{"compound": "In2TaNbO8", "space_group": "P2, #3", "method": "DFT-r2SCAN", "average distance between Ta and its 6 nearest neighbours [Å]": 2.001, "average distance between Nb and its 6 nearest neighbours [Å]": 2.007}